Simulation summary

a-InGaZnO (In:Ga:Zn = 10:1:1), O atom (bonded to 4 In; 2.84 Å from the defect) at an O vacancy (charge +2; the missing O was bonded to 3 In and 1 Ga; nearest metals Ga at 2.0 Å, In at 2.3 Å, In at 2.4 Å, In at 2.9 Å and In at 3.5 Å) / r2SCAN meta-GGA (remark: not checked against measurements; a learned potential made the glass; includes a lasting rearrangement of the glass; without the cell's charged background, about 0.2 eV higher per unit of positive charge; with the core hole its sign may differ) / initial-state O 1s core-level binding energy shift relative to the O average in the defect-free film: 0.01 eV / initial-state contribution to the O 1s binding energy shift, referenced to the same atom with no defect present: 0.20 eV
amorphous In-Ga-Zn oxide (In:Ga:Zn = 1:4:1), O atom (bonded to 2 Ga and 1 Zn; 3.85 Å from the defect) at interstitial H (charge -1; as a hydroxyl; nearest metals Ga at 2.5 Å, Zn at 2.7 Å, In at 2.7 Å, Ga at 3.0 Å and In at 3.0 Å) / r2SCAN meta-GGA (remark: not checked against measurements; a learned potential made the glass; it may ionize in a larger cell; metals trap two of the electrons, and in HSE06 such forms are almost never as stable as charge +1; includes a lasting rearrangement of the glass; without the cell's charged background, about 0.2 eV higher per unit of positive charge; with the core hole its sign may differ) / initial-state O 1s core-level binding energy shift relative to the O average in the defect-free film: -0.30 eV / initial-state contribution to the O 1s binding energy shift, referenced to the same atom with no defect present: 0.01 eV
amorphous In-Ga oxide (In:Ga = 2:1), O atom (bonded to 3 In and 1 Ga; 2.50 Å from the defect) at an O vacancy holding two H (charge 0; as two H on metals; the missing O was bonded to 4 In; nearest metals In at 2.2 Å, In at 2.2 Å, In at 2.3 Å, In at 2.4 Å and Ga at 3.7 Å) / r2SCAN meta-GGA (remark: not checked against measurements; a learned potential made the glass; with the core hole its sign may differ) / initial-state O 1s core-level binding energy shift relative to the O average in the defect-free film: 0.06 eV / initial-state contribution to the O 1s binding energy shift, referenced to the same atom with no defect present: -0.03 eV
amorphous In-Zn oxide (In:Zn = 2:1), O atom (bonded to 2 In and 2 Zn; 3.80 Å from the defect) at an O vacancy (charge +2; the missing O was bonded to 3 In and 1 Zn; nearest metals In at 2.3 Å, Zn at 2.4 Å, In at 2.7 Å, In at 2.8 Å and In at 3.0 Å) / r2SCAN meta-GGA (remark: not checked against measurements; a learned potential made the glass; includes a lasting rearrangement of the glass; without the cell's charged background, about 0.2 eV higher per unit of positive charge; with the core hole its sign may differ) / initial-state O 1s core-level binding energy shift relative to the O average in the defect-free film: 0.30 eV / initial-state contribution to the O 1s binding energy shift, referenced to the same atom with no defect present: 0.08 eV
indium gallium oxide (amorphous, 3 In per 1 Ga), O atom (bonded to 3 In and 1 Ga; 2.85 Å from the defect) at an O vacancy holding one H (charge -1; as H on metal; the missing O was bonded to 3 In and 1 Ga; nearest metals Ga at 1.7 Å, In at 1.9 Å, In at 2.4 Å, In at 2.5 Å and In at 3.6 Å) / r2SCAN meta-GGA (remark: not checked against measurements; a learned potential made the glass; it may ionize in a larger cell; metals trap two of the electrons, and in HSE06 such forms are almost never as stable as charge +1; without the cell's charged background, about 0.2 eV higher per unit of positive charge; with the core hole its sign may differ) / initial-state O 1s core-level binding energy shift relative to the O average in the defect-free film: 0.70 eV / initial-state contribution to the O 1s binding energy shift, referenced to the same atom with no defect present: 0.06 eV
a-InGaZnO (In:Ga:Zn = 1:3:2), O atom (bonded to 2 Ga and 1 Zn; 3.85 Å from the defect) at an O vacancy holding one H (charge +1; as H on metal; the missing O was bonded to 3 Ga; nearest metals Ga at 1.8 Å, Ga at 1.8 Å, Ga at 3.3 Å, Ga at 3.4 Å and Ga at 3.4 Å) / r2SCAN meta-GGA (remark: not checked against measurements; a learned potential made the glass; without the cell's charged background, about 0.2 eV higher per unit of positive charge; with the core hole its sign may differ) / initial-state O 1s core-level binding energy shift relative to the O average in the defect-free film: 0.07 eV / initial-state contribution to the O 1s binding energy shift, referenced to the same atom with no defect present: -0.45 eV
indium gallium oxide (amorphous, 1 In per 5 Ga), O atom (bonded to 2 In and 2 Ga; 2.59 Å from the defect) at interstitial H (charge -1; as H on metal; nearest metals Ga at 1.6 Å, Ga at 2.3 Å, Ga at 2.4 Å, Ga at 2.9 Å and In at 3.2 Å) / r2SCAN meta-GGA (remark: not checked against measurements; a learned potential made the glass; usually not the lowest form at this charge; without the cell's charged background, about 0.2 eV higher per unit of positive charge; with the core hole its sign may differ) / initial-state O 1s core-level binding energy shift relative to the O average in the defect-free film: -0.06 eV / initial-state contribution to the O 1s binding energy shift, referenced to the same atom with no defect present: 0.14 eV
a-InGaZnO (In:Ga:Zn = 3:1:1), O atom (bonded to 3 In and 1 Zn; 2.97 Å from the defect) at an O vacancy (charge 0; the missing O was bonded to 2 In and 1 Ga; nearest metals In at 1.4 Å, Ga at 1.8 Å, In at 2.9 Å, In at 3.3 Å and Zn at 3.5 Å) / r2SCAN meta-GGA (remark: not checked against measurements; a learned potential made the glass; includes a lasting rearrangement of the glass; with the core hole its sign may differ) / initial-state O 1s core-level binding energy shift relative to the O average in the defect-free film: 0.15 eV / initial-state contribution to the O 1s binding energy shift, referenced to the same atom with no defect present: 0.20 eV
indium zinc oxide (amorphous, 1 In per 2 Zn), O atom (bonded to 2 In and 2 Zn; 2.81 Å from the defect) at an O vacancy holding one H (charge +1; as H on metal; the missing O was bonded to 2 In and 2 Zn; nearest metals Zn at 1.9 Å, In at 2.0 Å, Zn at 2.3 Å, In at 2.4 Å and Zn at 3.3 Å) / r2SCAN meta-GGA (remark: not checked against measurements; a learned potential made the glass; without the cell's charged background, about 0.2 eV higher per unit of positive charge; with the core hole its sign may differ) / initial-state O 1s core-level binding energy shift relative to the O average in the defect-free film: 0.03 eV / initial-state contribution to the O 1s binding energy shift, referenced to the same atom with no defect present: -0.11 eV
gallium zinc oxide (amorphous, 1 Ga per 1 Zn), O atom (bonded to 2 Ga and 1 Zn; 2.68 Å from the defect) at interstitial H (charge -1; as H on metal; nearest metals Ga at 1.6 Å, Zn at 1.7 Å, Zn at 2.7 Å, Ga at 2.7 Å and Ga at 3.2 Å) / r2SCAN meta-GGA (remark: not checked against measurements; a learned potential made the glass; usually not the lowest form at this charge; includes a lasting rearrangement of the glass; without the cell's charged background, about 0.2 eV higher per unit of positive charge; with the core hole its sign may differ) / initial-state O 1s core-level binding energy shift relative to the O average in the defect-free film: 0.22 eV / initial-state contribution to the O 1s binding energy shift, referenced to the same atom with no defect present: 0.25 eV
a-InGaZnO (In:Ga:Zn = 2:3:1), O atom (bonded to 3 Ga and 1 Zn; to 2 Ga and 1 Zn without the defect; 2.94 Å from the defect) at an O vacancy with one H 2.5 Å away (charge -1; as H on metal; the missing O was bonded to 2 Ga and 1 Zn; the metals nearest to the vacant site are Ga at 1.4 Å, Zn at 1.6 Å, Ga at 2.9 Å, Ga at 3.4 Å and Zn at 3.4 Å) / r2SCAN meta-GGA (remark: not checked against measurements; a learned potential made the glass; metals trap two of the electrons, and in HSE06 such forms are almost never as stable as charge +1; without the cell's charged background, about 0.2 eV higher per unit of positive charge; with the core hole its sign may differ) / initial-state O 1s core-level binding energy shift relative to the O average in the defect-free film: 0.85 eV / initial-state contribution to the O 1s binding energy shift, referenced to the same atom with no defect present: 0.81 eV
a-InGaZnO (In:Ga:Zn = 1:2:1), O atom (bonded to 1 In, 2 Ga and 1 Zn; 3.36 Å from the defect) at an O vacancy holding one H (charge -1; as H on metal; the missing O was bonded to 1 In and 2 Zn; nearest metals Zn at 1.7 Å, Zn at 1.9 Å, In at 2.3 Å, Ga at 3.3 Å and Ga at 3.7 Å) / r2SCAN meta-GGA (remark: not checked against measurements; a learned potential made the glass; metals trap two of the electrons, and in HSE06 such forms are almost never as stable as charge +1; without the cell's charged background, about 0.2 eV higher per unit of positive charge; with the core hole its sign may differ) / initial-state O 1s core-level binding energy shift relative to the O average in the defect-free film: 0.60 eV / initial-state contribution to the O 1s binding energy shift, referenced to the same atom with no defect present: 0.02 eV